LC-ωPBE-D3(BJ)/SMD//B3LYP-D4 run on Si-N bond scission by aqueous NH₃ in Si(NH₂)₂F-NHSiH₃ (a model cluster for Si3N4), with 3 extra explicit water molecules and 1 M etchant, via an associative route (remark: this method missed its lab check; the vibrations don't confirm a saddle) finished: ΔG at 25 °C from the separated reactants to the first transition state (Si–O bond formation with hydrogen transfer) = 48.9 kJ mol⁻¹
harmonic transition-state theory on RPBE//rev-vdW-DF2 run on SiClF₃(a) → SiClF₂(a) + F(a) on the Si-terminated (111) face of TiSi₂, Strukturbericht C54 (remark: DFT didn't follow the whole path; the reactant is unbound in this method, so this means little) finished: log10 kf(200 °C) in s⁻¹ = 0.5, log10 kf(300 °C) in s⁻¹ = 2.4, log10 kf(400 °C) in s⁻¹ = 3.8
PBE0-D3(BJ) run on gas-phase reaction CuCp(CO) → CuCp + CO finished: d_reactant(Cu-C), leaving ligand = 1.753 Å, sum of Wiberg-Mayer bond orders to the leaving ligand = 0.79, relaxed force constant of the bond that breaks = 306 N/m, net charge on the dissociating ligand in the undissociated reactant from Bader analysis = -0.13 e, vertical bond dissociation energy, electronic energy only = 215 kJ mol⁻¹
rev-vdW-DF2 run on the reaction Ni(CO)* → Ni* + CO* on Ni-terminated δ-Ni2Si(100) (axes b < a < c) (remark: this method missed its lab check) finished: forward barrier Ea,fwd, referenced to the adsorbed reactant = 0.47 eV
ωB97M-V//ωB97X-D3(BJ) run on gaseous In(OH2), name: aquaindium finished: In 5p AO contribution to the excess-electron MO (fragmented anion) = 99 %, root-mean-square radius of the orbital occupied by the excess electron in the dissociated anion = 2.6 Å
r2SCAN+rVV10 run on hydroxylated (101) face of α-cristobalite SiO₂ with 4.9 OH nm⁻² present as single silanols, band of the skeletal bend at N bonded to two C and Hf (mixed with the Hf-N stretch of N bonded to two C and Hf; rock of CH3 bonded to N; one mode per cell) at the reacting site after the step O-H* + HfCp(NMe2)3 → O-Hf(C5H5)(NMe2)2* + HNMe2, 1.6 nm² surface cell (remark: not checked against measurements; the product may have lower forms) finished: per-cell infrared absorption intensity for light polarized normal to the surface = 0.4 km/mol
B2GP-PLYP-D3(BJ)//ωB97X-D3(BJ) run on reaction V(NH₂)₄(g) + e⁻ → V(NH₂)₃⁻(g) + NH₂(g) (remark: not checked against measurements) finished: thermochemical threshold at 0 K = 2.97 eV
ωB97X-D3(BJ) run on SiH₃N(CH₃)₂ + SiHCl₃ → SiH₃SiCl₃ + HN(CH₃)₂ silylation transition state in the gas phase, singlet PES, step 1/2 finished: Si–N separation for the bond that undergoes scission in the reaction = 1.85 Å, Si-N Mayer bond order (bond broken by the reaction) = 0.79, H–Si separation for the bond that undergoes scission in the reaction = 2.31 Å, H-Si Mayer bond order (bond broken by the reaction) = 0.12, silicon–silicon distance for the bond formed by the reaction = 4.20 Å, bond order (Mayer) of the Si-Si bond created by the reaction = 0.00
r2SCAN run on low-density amorphous InGaZnO₄ (4.75 g/cm³), Ga atom (bonded to 4 O; 3.00 Å from the defect) at an O vacancy holding one H (charge -1; as H on metal; the missing O was bonded to 1 In, 1 Ga and 1 Zn; nearest metals In at 2.0 Å, Zn at 2.0 Å, Ga at 2.0 Å, Ga at 3.0 Å and Zn at 3.7 Å) (remark: such values missed their lab check; a learned potential made the glass; it may ionize in a larger cell; metals trap two of the electrons, and in HSE06 such forms are almost never as stable as charge +1) finished: C_Q(⁷¹Ga) = -13.7 MHz, η (EFG) = 0.63
r2SCAN on r2SCAN+rVV10 geometries run on TiO₂ with an amorphous structure, one Ar atom, single-cell bottleneck in a ring containing 5 titanium and 5 oxygen atoms, center-to-nearest-atom distance 1.46 Å in the pristine glass, closest approach 2.40 Å between Ar and O (remark: not checked against measurements; a learned potential made the glass; bonds of the glass change; a lower path may be missing) finished: Ea for permeation (highest transition state on the easiest route through the glass vs. the free gas) = 4.65 eV, migration energy Em (deepest site to the peak of the lowest-barrier path across the glass) = 3.30 eV
ωB97M(2) with measured sublimation enthalpies and rev-vdW-DF2's formation energy of the solid run on reaction Co(acac)2(g) + SiCl4(g) + 3 H2(g) → CoSi(s) + 2 CH2CCHCCH(g) + 4 HCl(g) + 4 H2O(g), acac: acetylacetonate (remark: the same calculation in ωB97M-V missed its lab check) finished: ΔH_rxn(298 K) = 9.04 eV
a collision-limit estimate on PBE0-D3(BJ) run on the gas-phase reaction ZrEtCl3 → ZrCl3 + Et (remark: not checked against measurements) finished: log10 of the upper limit to the high-pressure-limit rate constant (s⁻¹) at 200 °C = -10.6, log10 of the upper limit to the high-pressure-limit rate constant (s⁻¹) at 300 °C = -5.5, log10 of the upper limit to the high-pressure-limit rate constant (s⁻¹) at 400 °C = -1.9
HSE06 run on oxygen vacancy near the SiO₂/Si(110) interface, distance to interface 2 = 0.6 Å, in a-SiO₂, Si coordination number 2 (remark: one site in one model; this method missed its lab check) finished: isotropic Si-29 hyperfine coupling constant of the atom with the largest spin density, charge state +1 = -238.1 MHz
r2SCAN on r2SCAN+rVV10 geometries run on bare Ir(111) slab, C atom (bonded to H, 2 C and Mg; one of 4 alike) of intact adsorbed MgCp2, surface coverage 0.98 nm⁻² (remark: partly dissociated, with a bond stretched by over 18%) finished: ground-state Bader charge of C = -0.17 e, range of initial-state C 1s core-level shifts among like atoms (max − min) = 0.12 eV
LDA run on wurtzite Zn0.67Mg0.33O with Ce on 4.17% of the cation sites and compensating vacancies on 4.17% of the cation sites, stress-free, one quasi-random Zn28Mg16Ce2O48 cell (remark: not checked against measurements) finished: lattice constant a = 3.254 Å, c-axis lattice constant = 5.017 Å
ωB97X-D3(BJ) run on gaseous Si2H3⁺, singlet, cation of: disilenyl radical finished: zero-point energy EZP = 0.591 eV, lowest vibrational frequency in the harmonic approximation = 276 cm-1, maximum harmonic vibrational wavenumber = 2291 cm-1